Calculated properties

* TaAuAl (I4mm): DFT-HSE06 (remark: doubtful: it includes the strain energy of another functional's geometry) E_form -0.27 eV atom⁻¹
* BaSe3Y2 (P-3m1, No. 164): DFT-HSE06 E_form -2.06 eV atom⁻¹
* AlCuInLiS4 (I-4, No. 82): AM05 (remark: doubtful: it includes the strain energy of another functional's geometry) E_form -0.81 eV atom⁻¹
* Al3PtTi2 (R-3m, No. 166): TPSS (remark: doubtful: it includes the strain energy of another functional's geometry) E_form -0.65 eV atom⁻¹
* Fr2LuAgBr6 (Fm-3m): rVV10 (remark: doubtful: it includes the strain energy of another functional's geometry) E_form -1.80 eV atom⁻¹
* Ba3SrTa2S9 (P-3m1): MACE-MPA-0 (machine-learned potential) E_form -1.53 eV atom⁻¹
* Ag3BiS4 (C2/m, No. 12): MACE-MPA-0 (machine-learned potential) E_form -0.09 eV atom⁻¹
* In3Ir2Ta3 (P-62m, No. 189): vdW-DF-cx (remark: doubtful: it includes the strain energy of another functional's geometry) E_form -0.18 eV atom⁻¹